DFT results

| Compound | Case | Theory | Remark | Result |
|---|---|---|---|---|
| diamond-cubic germanium | point defect V_Ge, spin magnetic moments of 0 and 1 μB in charge states 0 and -1, respectively | HSE06 hybrid DFT | the spin is unsure; the carrier changes its orbital on the way; such barriers missed their lab check, and real ones can be far lower | Marcus-theory energy barrier to electron capture, initial charge 0 2.09 eV; hole capture barrier from Marcus theory (initial charge state -1) 0.24 eV |
| scission of surface-bound Ir(CH2CHCH2)(CO)2 into surface-bound Ir(CH2CHCH2)(CO) and CO on the Al/Ir termination of IrAl(110) | - | harmonic transition-state theory on rev-vdW-DF2 | this method missed its lab check on barriers | log10 of the forward rate constant in s⁻¹ at 200 °C 9.9; log10 of the forward rate constant in s⁻¹ at 300 °C 10.4; log10 of the forward rate constant in s⁻¹ at 400 °C 10.7; log₁₀(k_−1/s⁻¹), reverse step, per site with θ = 1 for each reacting adsorbate, T = 300 °C 5.4 |
| hydrogen interstitial defect in amorphous In-Ga-Zn oxide of metal composition In:Ga:Zn = 1:3:2 | q = -1, O–H group with O–Zn = 1.96, 2.03 Å, O–In = 2.56 Å, H···O = 2.16 Å to the next O | r2SCAN meta-GGA | a learned potential made the glass; this method's wavenumbers just missed their lab check | O-H stretching frequency in the harmonic approximation 3560 cm^-1; r(O–H) 0.974 Å; net atomic charge of H from Bader analysis 0.57 e |
| wurtzite zinc(II) oxide | point defect Si_Zn, using elemental reference phases for the atomic chemical potentials | rev-vdW-DF2 with HSE06 band edges | not checked against measurements | defect formation enthalpy with the Fermi energy at midgap -4.33 eV; stable charge state q at midgap EF 2 e |
| the reaction Al(N(CH3)2)2(Cp)* → Al(N(CH3)2)2* + (Cp)* on Al-terminated Al3Ti(110) | - | harmonic transition-state theory on rev-vdW-DF2 | this method missed its lab check on barriers; the barrier may be too low, as DFT didn't follow the whole path | log10 of the forward rate constant in s⁻¹ at 200 °C 7.8; log10 of the forward rate constant in s⁻¹ at 300 °C 8.7; log10 of the forward rate constant in s⁻¹ at 400 °C 9.3; log₁₀(k_−1/s⁻¹), reverse step, per site with θ = 1 for each reacting adsorbate, T = 300 °C 5.1; log10 γ at 300 °C, γ = reaction probability per gas-surface collision 0.0 |
| baddeleyite (zirconium oxide) | point defect La_Zr, charge +1, spin 1, about C1 symmetry, nucleus: Zr with 7 O at 2.01 to 2.35 Å, 2.13 Å from the atom with the most spin | DD-PBE0 on HSE06 geometries | a lower, rearranged state exists; the isotropic part lacks core polarization | b(⁹¹Zr) (axial hf coupling, A∥ = a + 2b) -0.64 MHz |
| wurtzite AlN alloyed with B at 8.33% of the cation sites | zero external stress, random alloy modelled by one Al44B4N48 SQS, no domain walls | DFT-LDA | not checked against measurements | piezoelectric constant e33 1.58 C/m²; piezoelectric constant e31 -0.63 C/m²; piezoelectric constant e15 -0.31 C/m²; e31,f -1.11 C/m² |
| amorphous Si3N4 with 4.3 NH2 and 4.3 NH per nm² | reaction N-[C4H8O]* + HfCp2Me2 → N-Hf(C5H5)2Me* + [C4H8O]Me* (HfCp2Me2 = bis(cyclopentadienyl)dimethylhafnium) at a full inhibitor layer of butanal (bound by butanal → C4H8O*; 0.9 per nm²), 1.16 nm² cell, gas at 10 Pa | transition-state theory on r2SCAN+rVV10 | not checked against measurements; a structure isn't fully relaxed; from a constrained structure, not a true saddle; its edge-sharing tetrahedra may be unusually reactive; one patch of a glass that a learned potential made; the final products' energy is unknown; the slab has a lower form; with estimated vibrations | log10(r_net / s⁻¹) per site at 150 °C, competing reactions neglected -47.9; log10(r_net / s⁻¹) per site at 250 °C, competing reactions neglected -39.4; log10(r_net / s⁻¹) per site at 350 °C, competing reactions neglected -33.5 |
| amorphous SiO2 bearing 2.1 O-bound trimethylsilyl (TMS) groups and 2.1 OH per square nanometer | band of the symmetric Si-O stretch of OH bonded to Si (mixed with the bend of OH bonded to Si; motion of the slab's own bonds; one mode per cell), cell area 1.5 nm² | rev-vdW-DF2 | not checked against measurements; one small patch, and a learned potential made the glass | absolute IR intensity A per cell (E-field perpendicular to the surface) 2.3 km/mol |
| amorphous WO3, OH coverage 4.1 nm⁻² (native WOx model) | reaction [C4H12NSi]H* + MoCl5 → [C4H12NSi]MoCl4* + HCl at a full inhibitor layer of bis(dimethylamino)dimethylsilane (bound by SiMe2(NMe2)2 + 2 H* → SiC4H13N* + C2H7N; 2.0 per nm²), surface cell area 1.46 nm², p = 10 Pa | transition-state theory on r2SCAN+rVV10 | not checked against measurements; a product has no bond to the surface, and might desorb; one patch of a glass that a learned potential made; other bonds change too; the reference layer relaxed to a lower form; with estimated vibrations | common logarithm of the rate coefficient for the reverse process (per second) at 400 °C 6.7; Arrhenius activation energy for product desorption into the gas phase at 400 °C 0.46 eV; log10(ν_des / s⁻¹) of the gaseous product at 400 °C 14.8; base-10 logarithm of the product desorption rate constant in s⁻¹ at 400 °C 11.3 |
| unpassivated Cu(111) surface | reaction aniline → NHPh* + H* (dissociative adsorption), 0.88 nm² surface cell | transition-state theory on rev-vdW-DF2//r2SCAN+rVV10 | r2SCAN+rVV10 missed its lab check on barriers | log10 of the rate coefficient in s⁻¹ for crossing the barrier out of the adsorbed state at 300 °C 2.6; log10 of the rate coefficient in s⁻¹ for crossing the barrier out of the adsorbed state at 400 °C 4.1 |
| the reaction CH3C(CH2)CH3* → CH3C(CH2)CH2* + H* on Al/Sc-terminated Al3Sc(111) | - | RPBE//rev-vdW-DF2 | not checked against measurements | reaction energy E_rxn, non-interacting separate adsorbates 0.16 eV |
| a single Ru adatom on bare InP(110) | - | GGA-PBEsol | the same calculation in r2SCAN+rVV10 missed its lab check on metal adatoms; the adatom is metastable, as it's lower once it enters or rearranges the surface; it lies within the top layers, so is no ordinary adatom | energy of adsorption from the free atom (negative for stable adsorption) -5.064 eV |
| otherwise clean Si(001)-2×1 | reaction SiH2* → SiH* + H* (decomposition of an adsorbed fragment; the group's H moves to a surface Si atom that is two bonds from its site) bridging the two atoms of one dimer (Si and Ge), 2.36 nm² cell | r2SCAN+rVV10 | - | zero-point energy correction to the activation energy -0.10 eV |
| oxygen vacancy in amorphous indium–zinc oxide (In:Zn atomic ratio 1:1) | 162-atom supercell, sample 5, EF at the CBM, referenced to ½O2 | HSE06 (relaxed in HSE06) | a learned potential made the glass; not checked against measurements | formation energy of the most favorable site in the 0 charge state 2.49 eV |
| (100) LiF | reaction Li* + F* + HI(g) → Li vacancy + LiI(g) + HF(g) at a top Li atom (originally bonded to 5 F), 1.18 nm² surface cell | r2SCAN+rVV10 | this method missed its lab check on which materials etch | overall energy of reaction per atom etched 3.64 eV |